r²SCAN gives the (110) surface plane of gadolinium gallium oxide (Gd3GaO) [Pm-3m] a surface energy of 1.1 J/m2.
r²SCAN predicts that the (101) surface of BaCuO2 [Cmcm] has a surface energy of 0.6 J/m2.
r²SCAN predicts that the (110) surface plane of Lu-Au-Bi compound Lu3Au3Bi4 [I-43d] (remark: perhaps lowered by a distortion) has a surface energy of 0.7 J/m2.
r²SCAN+rVV10 gives the (111) surface plane of praseodymium gold telluride (PrAuTe2) [Pbcm] a surface energy of 0.7 J/m2.